DFT results

NiRu₂ (#15) by PBEsol (remark: without LO-TO splitting) -> top zone-centre optical mode 276 cm-1
Ni₃Co (#166), +1.6% biaxial strain in the (0001) plane by EAM (force field) -> atomic volume 11.3 Å³ per atom
CaIn2Zn2 (Fmmm) by PBEsol -> atomic volume 21.9 Å³ per atom
Al₂V₂Zr (#127) by r2SCAN -> density 5.087 g/cm^3, avg. NN distance r_NN 2.614 Å, unit-cell edge length a 7.201 Å, unit cell dimension c 3.110 Å, average distance from the V site to its 6 nearest neighbors 2.641 Å
Mg₅S₄Te (#119), +0.75% biaxial strain in the (001) plane by PBEsol -> atomic volume 24.5 Å³ per atom
Ga₃Co₂ (#164) by SevenNet-l3i5 (machine-learned potential) -> VRH shear modulus G 54.47 GPa, Young's modulus (Voigt–Reuss–Hill average) 144.8 GPa, elastic modulus C11 201.0 GPa, elastic modulus C12 102.3 GPa, elastic modulus C13 97.25 GPa, elastic modulus C33 286.8 GPa
GaNa₄I₂Cl₃ (#8) by r2SCAN -> static ε_r 13.0
V₂CdZnCu₂O₈ (#12), +1.5% biaxial strain in the (001) plane by r2SCAN -> strain energy E_s 2.982 meV/atom, average in-plane stress (σ_xx + σ_yy)/2 (tensile > 0) 2.693 GPa